DFT results

formula & symmetry & system & method & remark & smallest-magnitude principal value of the ¹⁴N hyperfine tensor [MHz] & intermediate-magnitude principal value of the ¹⁴N hyperfine tensor [MHz] & largest-magnitude principal value of the ¹⁴N hyperfine tensor [MHz] & core contribution to A_iso(¹⁴N) [MHz] \\
\hline
wurtzite GaN & - & Ga(i)–Cd(Ga) center, charge +1, spin 1/2, about Cs symmetry, nucleus: N with 4 Ga at 1.93 to 1.99 Å, 1.93 Å from the atom with the most spin & hybrid DFT (HSE06) & this charge is never the stable one & 25.2 & 25.2 & 37.9 & -3.73 \\
wurtzite AlN & P63mc & Os on Al's site, charge 0, spin 1/2, about Cs symmetry, nucleus: N with 3 Al at 1.85 to 1.88 Å and 1 Os at 2.04 Å, 2.04 Å from the atom with the most spin, mean of 2 alike & hybrid DFT (HSE06) & - & 1.29 & -1.52 & 12.8 & -2.96 \\
β-Si3N4 & - & Ti(Si)–P(Si) center, charge 0, spin 1/2, about C1 symmetry, nucleus: N with 3 Si at 1.74 to 1.76 Å, 3.16 Å from the atom with the most spin & hybrid DFT (HSE06) & - & 4.66 & 4.70 & 6.38 & -0.26 \\
h-BN & P6_3/mmc, no. 194 & V(N)–Al(B) center, at the measured lattice, charge 0, spin 1/2, about C2 symmetry, nucleus: N with 2 B at 1.41 to 1.43 Å and 1 Al at 1.79 Å, 2.9 Å from the atom with the most spin, mean of 2 alike & hybrid DFT (HSE06) & - & 2.12 & 2.25 & 4.03 & -0.41 \\